Calculated properties

Task: estimate the ωB97M-V//ωB97X-D3(BJ) result for electron-impact dissociative attachment of C2F5CN gas forming CF2CF2CN and F⁻ (parent molecule: pentafluoropropionitrile) (remark: not checked against measurements).
Answer: thermodynamic threshold (T = 0 K) 2.01 eV

Task: estimate the r²SCAN with HSE06 band edges result for Hf(Si) in beta-Si3N4 (remark: spin-orbit coupling matters here, and is left out; less sure for a partly filled d or f shell; the host's gap may be too narrow).
Answer: ε(0/-) − Ev 4.79 eV, Ec − ε(0/-) 0.98 eV, ε(-/2-) − Ev 5.13 eV and Ec − ε(-/2-) 0.63 eV

Task: estimate the rev-vdW-DF2 result for the reaction Mo(HI)NI2* → MoNI2* + HI* on Mo/N-terminated β-Mo2N(001) (remark: this method missed its lab check; a lower path, on which other bonds change too, may exist; only an estimate, as no saddle converged).
Answer: forward activation barrier from the adsorbed reactant 0.73 eV

Q: What does r²SCAN+rVV10//rev-vdW-DF2 give for the (210) facet of Al3 Sc1 (Pm-3m, cubic) (outer planes as cut: AlSc/Al2/AlSc/Al2 at depths of 0.0/0.9/1.8/2.7 Å) (remark: not checked against measurements)?
A: The work function φ is 3.22 eV.

Q: What does scalar-relativistic MP2 give for a single gas-phase pair of neutral Sb and Os atoms (pair energy minus the sum of the isolated-atom energies, lowest state found) (remark: not checked against measurements; lacks spin-orbit coupling, which matters here)?
A: The interaction energy at a separation of 1.1 Å is 194.4 eV, the interaction energy at a separation of 1.2 Å is 125.3 eV, the interaction energy at a separation of 1.3 Å is 80.80 eV, the interaction energy at a separation of 1.4 Å is 51.25 eV, the interaction energy at a separation of 1.5 Å is 32.16 eV and the interaction energy at a separation of 1.6 Å is 19.45 eV.

Q: What does ωB97M-V/SMD//B3LYP-D4 with 12 explicit outer waters plus a DLPNO-CCSD(T) correction found without them give for the aqueous equilibrium [In(NH3)3(H2O)3]³⁺ ⇌ [In(NH3)3(OH)(H2O)2]²⁺ + H⁺ (remark: the same calculation in ωB97M-V/SMD missed its lab check; the method's mean absolute error on like measurements is 1.9 log units)?
A: The acid ionization constant (pK_a) at 25 °C is 3.2.

Q: What does rev-vdW-DF2 give for As substituting for one Si atom at a depth of 4.2 Å in Si-terminated TaSi2(10-12)?
A: The signed vertical distance of As above the clean slab's top atoms is -4.15 angstrom, the As displacement from the ideal lattice site is 0.01 angstrom, the As–Ta nearest-neighbour distance is 2.59 angstrom, the As–Si nearest-neighbour distance is 2.64 angstrom, the Bader charge on As is -0.73 e and the largest atomic displacement in the host lattice is 0.09 angstrom.

Q: What does optB88-vdW//rev-vdW-DF2 give for the reaction SiH2SiH2* → 2 SiH2* on Si-terminated C54-TiSi2(111) (remark: not checked against measurements)?
A: The energy of reaction with all species adsorbed separately is -0.07 eV.

Task: estimate the HSE06 result for single missing O atom in a stack of amorphous ZrO2 between two Pt(111) electrodes (in amorphous ZrO2, 9.6 Å from the outermost electrode layer at interface 1, site with 4 Zr nearest neighbours, areal density 9.9×10¹³ cm⁻²) (remark: one site in one model; includes a wider rearrangement of the stack; a lone defect's would differ; run without spin; not checked against measurements).
Answer: E_f(EF,electrode) relative to molecular O2 1.95 eV, ΔE_scav for O from this site to an interstitial position in the bulk-like part of the electrode (< 0 favourable) 2.84 eV and O transfer energy from this site to the nearer interface (negative = favourable) 0.56 eV

Q: What does PBEsol give for a symmetric Σ5 [001] tilt grain boundary on the (310) plane of CsCl-type NiAl containing Cu in place of Ni (boundary loaded with 1.29 solute atoms per nm²) (remark: not checked against measurements)?
A: The ΔE_seg, most stable site, referenced to the like site in bulk NiAl (negative for binding) is -0.26 eV.

Task: estimate the B2GP-PLYP-D3(BJ)//ωB97X-D3(BJ) result for the gas-phase dissociative electron attachment e⁻ + ScMe2(OH) → ScMe2⁻ + OH (remark: not checked against measurements).
Answer: thermodynamic threshold (T = 0 K) 4.81 eV

Q: What does DD-PBE0 on HSE06 geometries give for the (N(O)–V(Ga)) defect complex in beta-Ga2O3 (C2/m, monoclinic) (charge +3, spin 1/2, on the Ga site with 4 O at a mean 1.84 Å and the O site with 3 Ga at a mean 1.91 Å, about Cs symmetry, nucleus: N with 3 O at 1.32 to 1.33 Å, part of the defect and with the most spin)?
A: The ¹⁴N Fermi contact hyperfine constant is 124 MHz, the ¹⁴N anisotropic hyperfine constant b (A∥ = a + 2b) is 31.7 MHz, the quadrupolar coupling constant CQ for nitrogen-14 is -5.29 MHz and the site spin magnetisation (Voronoi-cell integration) is 0.495 electrons.